Task: estimate the r2SCAN+U result for the bismuth manganese fluoride Bi₂MnF₁₁ (space group C2/c).
Answer: N_6s(EF) of Bi in states/(eV·Bi atom) 0.25, N_6p(EF) of Bi in states/(eV·Bi atom) 0.023, N_3d(EF) of Mn in states/(eV·Mn atom) 0.042 and N_2p(EF) of F in states/(eV·F atom) 0.090

Task: estimate the r²SCAN result for the Ba-Cu-In compound BaCu₅In (space group I4̄m2).
Answer: N_5d(EF) of Ba in states/(eV·Ba atom) 0.63, N_3d(EF) of Cu in states/(eV·Cu atom) 0.076, N_5s(EF) of In in states/(eV·In atom) 0.063 and N_5p(EF) of In in states/(eV·In atom) 0.35

Q: What does r²SCAN give for Ba₂Mn₃As₂O₂ (space group I4/mmm)?
A: The N_5d(EF) of Ba in states/(eV·Ba atom) is 0.16, the N_3d(EF) of Mn in states/(eV·Mn atom) is 0.38, the N_4s(EF) of As in states/(eV·As atom) is 0.005, the N_4p(EF) of As in states/(eV·As atom) is 0.011 and the N_2p(EF) of O in states/(eV·O atom) is 0.050.

Task: estimate the r²SCAN result for Ti4Zn2N (space group Fd-3m).
Answer: N_3d(EF) of Ti in states/(eV·Ti atom) 1.05, N_3d(EF) of Zn in states/(eV·Zn atom) 0.026 and N_2p(EF) of N in states/(eV·N atom) 0.061

Task: estimate the r²SCAN result for ScAlB3 (space group Cmcm).
Answer: N_3d(EF) of Sc in states/(eV·Sc atom) 0.54, N_3p(EF) of Al in states/(eV·Al atom) 0.076 and N_2p(EF) of B in states/(eV·B atom) 0.11

Q: What does r²SCAN give for VCrZn4 (space group F-43m)?
A: The N_3d(EF) of V in states/(eV·V atom) is 1.21, the N_3d(EF) of Cr in states/(eV·Cr atom) is 0.50 and the N_3d(EF) of Zn in states/(eV·Zn atom) is 0.010.

Task: estimate the r²SCAN result for the strontium rhodium antimonide Sr₂Rh₃Sb₂ (space group C2/m).
Answer: N_4d(EF) of Sr in states/(eV·Sr atom) 0.26, N_4d(EF) of Rh in states/(eV·Rh atom) 0.72, N_5s(EF) of Sb in states/(eV·Sb atom) 0.025 and N_5p(EF) of Sb in states/(eV·Sb atom) 0.40

Task: estimate the r²SCAN result for the calcium nickel copper arsenide Ca₂NiCuAs₂ (space group P6̄m2).
Answer: N_3d(EF) of Ca in states/(eV·Ca atom) 0.14, N_3d(EF) of Ni in states/(eV·Ni atom) 1.07, N_3d(EF) of Cu in states/(eV·Cu atom) 0.11, N_4s(EF) of As in states/(eV·As atom) 0.009 and N_4p(EF) of As in states/(eV·As atom) 0.34

Q: What does r²SCAN give for the strontium platinum phosphide SrPtP₂ (space group P2/m)?
A: The N_4d(EF) of Sr in states/(eV·Sr atom) is 0.085, the N_5d(EF) of Pt in states/(eV·Pt atom) is 0.035 and the N_3p(EF) of P in states/(eV·P atom) is 0.054.

Task: estimate the r²SCAN result for the Pd-Pt-Zn compound PdPt₂Zn₈ (space group Immm).
Answer: N_4d(EF) of Pd in states/(eV·Pd atom) 0.16, N_5d(EF) of Pt in states/(eV·Pt atom) 0.16 and N_3d(EF) of Zn in states/(eV·Zn atom) 0.006

Task: estimate the r²SCAN result for the Ir-W-Al compound Ir₂WAl (space group P4/mmm).
Answer: N_5d(EF) of Ir in states/(eV·Ir atom) 0.16, N_5d(EF) of W in states/(eV·W atom) 0.37 and N_3p(EF) of Al in states/(eV·Al atom) 0.054

Q: What does r²SCAN give for MgInSn2 (space group Cmcm)?
A: The N_5s(EF) of In in states/(eV·In atom) is 0.13, the N_5p(EF) of In in states/(eV·In atom) is 0.37, the N_5s(EF) of Sn in states/(eV·Sn atom) is 0.082 and the N_5p(EF) of Sn in states/(eV·Sn atom) is 0.44.

Task: estimate the r²SCAN result for the mercury nickel sulfide HgNi₂S₃ (space group P3̄m1).
Answer: N_5d(EF) of Hg in states/(eV·Hg atom) 0.010, N_3d(EF) of Ni in states/(eV·Ni atom) 0.19 and N_3p(EF) of S in states/(eV·S atom) 0.13

Task: estimate the r²SCAN result for the lanthanum germanide La₃Ge₅ (space group P6̄2c).
Answer: N_5d(EF) of La in states/(eV·La atom) 0.35, N_4f(EF) of La in states/(eV·La atom) 0.044, N_4s(EF) of Ge in states/(eV·Ge atom) 0.018 and N_4p(EF) of Ge in states/(eV·Ge atom) 0.12

Task: estimate the r²SCAN result for the yttrium zinc carbide Y₂ZnC (space group P6₃/mmc).
Answer: N_4d(EF) of Y in states/(eV·Y atom) 0.27, N_3d(EF) of Zn in states/(eV·Zn atom) 0.003 and N_2p(EF) of C in states/(eV·C atom) 0.030

Q: What does r²SCAN give for the Hf-Zr-Au-In compound HfZrAuIn (space group P4mm)?
A: The N_5d(EF) of Hf in states/(eV·Hf atom) is 1.00, the N_4d(EF) of Zr in states/(eV·Zr atom) is 1.08, the N_5d(EF) of Au in states/(eV·Au atom) is 0.12, the N_5s(EF) of In in states/(eV·In atom) is 0.018 and the N_5p(EF) of In in states/(eV·In atom) is 0.17.

Q: What does r²SCAN give for the Sc-In compound Sc₃In₂ (space group R3̄m)?
A: The N_3d(EF) of Sc in states/(eV·Sc atom) is 1.15, the N_5s(EF) of In in states/(eV·In atom) is 0.013 and the N_5p(EF) of In in states/(eV·In atom) is 0.24.

Task: estimate the r²SCAN result for the V-Mn-Zn compound VMn₂Zn (space group P4/mmm).
Answer: N_3d(EF) of V in states/(eV·V atom) 0.25, N_3d(EF) of Mn in states/(eV·Mn atom) 0.69 and N_3d(EF) of Zn in states/(eV·Zn atom) 0.027

Task: estimate the r²SCAN result for the Cr-Co-Ni compound Cr₂Co₃Ni₃ (space group Pmmm).
Answer: N_3d(EF) of Cr in states/(eV·Cr atom) 0.70, N_3d(EF) of Co in states/(eV·Co atom) 1.01 and N_3d(EF) of Ni in states/(eV·Ni atom) 0.52

Task: estimate the r²SCAN result for Ca2Co5B4 (space group Fmmm).
Answer: N_3d(EF) of Ca in states/(eV·Ca atom) 0.16, N_3d(EF) of Co in states/(eV·Co atom) 0.72 and N_2p(EF) of B in states/(eV·B atom) 0.31

Task: estimate the r²SCAN result for the barium bismuth platinum oxide Ba₂BiPtO₆ (space group Fm3̄m).
Answer: N_5d(EF) of Ba in states/(eV·Ba atom) 0.065, N_6s(EF) of Bi in states/(eV·Bi atom) 0.27, N_6p(EF) of Bi in states/(eV·Bi atom) 0.025, N_5d(EF) of Pt in states/(eV·Pt atom) 1.83 and N_2p(EF) of O in states/(eV·O atom) 0.50

Task: estimate the r²SCAN result for the Ta-V-Mo compound TaVMo₂ (space group P4/mmm).
Answer: N_5d(EF) of Ta in states/(eV·Ta atom) 0.37, N_3d(EF) of V in states/(eV·V atom) 0.57 and N_4d(EF) of Mo in states/(eV·Mo atom) 0.53

Q: What does r²SCAN give for the Ba-In-Al-Sn compound Ba₃InAlSn₂ (space group Imm2)?
A: The N_5d(EF) of Ba in states/(eV·Ba atom) is 0.49, the N_5s(EF) of In in states/(eV·In atom) is 0.041, the N_5p(EF) of In in states/(eV·In atom) is 0.26, the N_3p(EF) of Al in states/(eV·Al atom) is 0.26, the N_5s(EF) of Sn in states/(eV·Sn atom) is 0.006 and the N_5p(EF) of Sn in states/(eV·Sn atom) is 0.16.

Task: estimate the r²SCAN result for the K-Au-Sn compound KAu₄Sn₆ (space group Fddd).
Answer: N_5d(EF) of Au in states/(eV·Au atom) 0.070, N_5s(EF) of Sn in states/(eV·Sn atom) 0.060 and N_5p(EF) of Sn in states/(eV·Sn atom) 0.35